Relaxed structures from a DFT study of Cu substituting for Co at the coincidence interface of Si-terminated CoSi2(111) with Ru(0001)

They can include metastable forms and reference structures, such as a clean host or a free molecule. Learned potentials proposed many of the starting structures, and made any amorphous part.

A slab (Co34CuRu52Si70), relaxed in r2SCAN with the first 34 atoms held:
157
Lattice="9.3964 3.255 0 -7.5171 6.51 0 0 0 34.78" pbc="T T F"
Ru 3.912 2.855 12.574
Ru 2.38 4.944 12.574
Ru 4.955 5.226 12.574
Ru -1.651 2.217 12.725
Ru 1.214 2.445 12.683
Ru 6.659 3.095 12.683
Ru -4.788 6.826 12.725
Ru 0.772 7.237 12.725
Ru 3.374 7.486 12.683
Ru -3.25 4.467 12.837
Ru -0.377 4.727 12.837
Ru -2.039 7.086 12.837
Ru 9.387 3.257 13.3
Si -0.111 2.362 14.631
Si -5.432 5.419 14.631
Si -1.889 5.427 14.641
Si -0.124 8.499 14.631
Si 3.792 1.951 14.658
Si 1.656 5.5 14.658
Si 5.798 5.575 14.658
Co 3.749 4.342 14.96
Co 1.771 1.116 15.12
Co 7.531 4.242 15.12
Co 1.944 7.668 15.12
Co -3.706 4.341 15.526
Co -0.04 4.396 15.526
Co -1.921 7.544 15.526
Si 1.897 3.27 16.08
Si 5.603 3.274 16.08
Si 9.387 3.257 16.092
Si 3.747 6.482 16.08
Si -1.857 3.215 16.226
Si -3.821 6.505 16.226
Si 0.011 6.56 16.226
Cu 5.058 5.268 4.651
Ru 1.296 0.907 6.499
Ru -2.982 2.983 6.506
Ru -0.318 3.17 6.52
Ru 2.456 3.415 6.497
Ru 5.211 3.59 6.488
Ru 7.946 3.942 6.498
Ru -4.637 5.175 6.514
Ru -1.902 5.413 6.527
Ru 0.861 5.662 6.518
Ru 3.525 5.966 6.488
Ru -3.451 7.673 6.518
Ru -0.731 7.943 6.521
Ru 2.012 8.167 6.505
Ru -1.583 2.251 8.547
Ru 1.126 2.479 8.514
Ru 3.904 2.728 8.521
Ru 6.684 2.992 8.524
Ru 9.387 3.26 8.527
Ru 2.271 4.994 8.521
Ru 5.056 5.278 8.489
Ru -4.785 6.752 8.537
Ru 0.706 7.263 8.541
Ru 3.451 7.552 8.525
Ru -3.187 4.544 8.571
Ru -0.468 4.751 8.565
Ru -2.01 6.993 8.564
Ru 2.428 3.392 10.545
Ru 5.23 3.676 10.536
Ru 3.588 5.955 10.535
Ru -3.043 2.958 10.626
Ru 0.823 5.664 10.636
Ru -3.448 7.656 10.634
Ru 1.265 0.89 10.664
Ru -0.295 3.167 10.681
Ru 7.978 3.915 10.664
Ru -4.645 5.178 10.682
Ru -1.888 5.426 10.724
Ru -0.729 7.937 10.682
Ru 2.003 8.219 10.659
Si 3.747 4.342 17.513
Si 1.847 1.097 17.562
Si 7.507 4.318 17.563
Si 1.889 7.609 17.562
Si -3.768 4.338 17.753
Si -0.009 4.345 17.753
Si -1.894 7.597 17.753
Co 1.915 3.243 18.367
Co 5.613 3.303 18.368
Co 9.385 3.256 18.355
Co 3.713 6.476 18.368
Co -1.886 3.208 18.472
Co -3.814 6.531 18.472
Co 0.029 6.538 18.473
Si 0.026 2.155 19.178
Si 3.764 2.191 19.207
Si -5.68 5.4 19.178
Si -1.891 5.425 19.208
Si 1.879 5.397 19.206
Si 5.599 5.429 19.207
Si -0.018 8.72 19.178
Si 1.873 3.253 20.706
Si 5.624 3.261 20.706
Si 9.384 3.254 20.686
Si 3.743 6.505 20.706
Si -1.89 3.253 20.759
Si -3.773 6.509 20.759
Si -0.011 6.512 20.759
Co -0.003 2.16 21.471
Co 3.747 2.174 21.502
Co -5.663 5.419 21.472
Co -1.892 5.423 21.494
Co 1.87 5.419 21.502
Co 5.62 5.422 21.503
Co -0.011 8.691 21.472
Si -3.78 4.338 22.249
Si -0.01 4.33 22.248
Si -1.89 7.598 22.25
Si 1.867 1.078 22.254
Si 3.745 4.338 22.251
Si 7.506 4.34 22.255
Si 1.862 7.592 22.255
Si -0.002 2.17 23.767
Si 3.734 2.157 23.804
Si -5.653 5.41 23.767
Si -1.893 5.421 23.791
Si 1.864 5.434 23.804
Si 5.638 5.414 23.806
Si -0.023 8.684 23.767
Co 3.745 4.334 24.547
Co 1.851 1.056 24.568
Co -3.778 4.338 24.55
Co -0.014 4.328 24.55
Co 7.532 4.333 24.571
Co -1.887 7.593 24.551
Co 1.853 7.613 24.57
Si 1.875 3.245 25.319
Si -1.9 3.259 25.327
Si 5.624 3.259 25.321
Si -3.759 6.505 25.326
Si -0.017 6.492 25.328
Si 3.738 6.497 25.32
Si 1.868 9.758 25.334
Si -3.762 4.326 26.843
Si -0.013 4.345 26.842
Si 3.745 4.332 26.85
Si -1.905 7.584 26.843
Si 1.836 1.043 26.851
Si 7.548 4.328 26.853
Si 1.849 7.636 26.855
Co -1.896 3.219 27.622
Co 1.881 3.181 27.612
Co 5.676 3.295 27.614
Co -3.798 6.52 27.621
Co 0.012 6.515 27.622
Co 3.679 6.521 27.612
Si 1.856 5.342 28.25
Si 3.816 2.194 28.251
Si -0.011 2.29 28.273
Si -5.547 5.352 28.27
Si -1.894 5.419 28.263
Si 5.563 5.466 28.252
Si -0.124 8.611 28.275
